Computed values

According to HSE06, an O vacancy near the interface of orthorhombic Hf0.5Zr0.5O2(100) on amorphous Al2O3 (2.8 Å into the orthorhombic Hf0.5Zr0.5O2 from interface 2, at a site bonded to 2 Hf + 2 Zr) (remark: one site in one model; this method missed its lab check) has an isotropic Zr-91 hyperfine coupling of the atom with the most spin (charge state +1) of -58.9 MHz.